Within r²SCAN, a (11-20)-oriented surface of Al12Sc7Y9La3SbO48 in R3, No. 146 is found to have a surface energy γ of 1.54 J/m^2.
The (110) surface of Mg6GeN2Se in Fm-3m was studied in r²SCAN, where its surface energy γ equals 1.08 J/m^2.
Within GGA-PBEsol, the (10-10) surface of Zn3BeB6O13 in R3m is found to have a surface energy γ of 1.30 J/m^2.
A (001)-oriented surface of SnZn3Cs2Te6 in C2/c, No. 15 was studied in r2SCAN+rVV10, where its surface energy γ equals 0.22 J/m^2.
The (100) surface of In2ZrSe3 in P21/m was studied in r2SCAN+rVV10, where its surface energy γ equals 0.25 J/m^2.
Within r²SCAN, a (001)-oriented surface of Ga4ZnTaHfGe in Pmm2, No. 25 is found to have a surface energy γ of 1.41 J/m^2.
A (100)-oriented surface of CdAgSbSe4 in I-4, No. 82 was studied in r2SCAN+rVV10, where its surface energy γ equals 0.35 J/m^2.
Within r²SCAN, the (10-11) surface of CaB2 in P6/mmm is found to have a surface energy γ of 0.87 J/m^2.
A (10-14)-oriented surface of InMg4AsSe4 in R3m, No. 160 was studied in r²SCAN, where its surface energy γ equals 0.63 J/m^2.
Within r2SCAN+U, a (211)-oriented surface of RhFeMgO4 in Imma, No. 74 (remark: may be polar) is found to have a surface energy γ of 1.73 J/m^2.
A (110)-oriented surface of half-Heusler BiCoHf in F-43m, No. 216 (NSP calculation) was studied in r²SCAN, where its surface energy γ equals 1.63 J/m^2.
The (11-22) surface of LiCaPO4 in P63 was studied in r²SCAN (remark: perhaps lowered by a distortion), where its surface energy γ equals 0.93 J/m^2.
Within r²SCAN, the (311) surface of Ni2Al3Ge in Pn-3m (no spin) is found to have a surface energy γ of 1.66 J/m^2.
A (10-11)-oriented surface of Hf4PtK4O12 in P-3m1, No. 164 was studied in r²SCAN (remark: may be polar), where its surface energy γ equals 1.17 J/m^2.
Within GGA-PBEsol, a (101)-oriented surface of Re2Ba2O9 in P2_12_12_1, No. 19 is found to have a surface energy γ of 0.24 J/m^2.
A (110)-oriented surface of Pu2C3-type lanthanum sesquicarbide was studied in r²SCAN, where its surface energy γ equals 0.82 J/m^2.
A (010)-oriented surface of TaTiO4 in Cmm2, No. 35 was studied in r²SCAN, where its surface energy γ equals 0.62 J/m^2.
A (311)-oriented surface of spinel zinc indate in Fd-3m, No. 227 was studied in r²SCAN (remark: may be polar), where its surface energy γ equals 1.34 J/m^2.
A (10-12)-oriented surface of Hg3Mg2Er in P-3m1, No. 164 was studied in DFT-LDA, where its surface energy γ equals 0.93 J/m^2.
The (010) surface of GdAgTi2O6 in Pmn21 was studied in r²SCAN, where its surface energy γ equals 0.96 J/m^2.
Within r²SCAN, a (01-12)-oriented surface of CoFe3Si4 in P3_1, No. 144 is found to have a surface energy γ of 2.13 J/m^2.
A (010)-oriented surface of ZnCdS4 in P2_1/c, No. 14 was studied in r²SCAN, where its surface energy γ equals 0.30 J/m^2.
A (112)-oriented surface of YCa2C6 in C2/m, No. 12 was studied in r²SCAN, where its surface energy γ equals 0.56 J/m^2.
The (510) surface of Zn3Sn4O7 in Cmc21 was studied in r²SCAN, where its surface energy γ equals 0.59 J/m^2.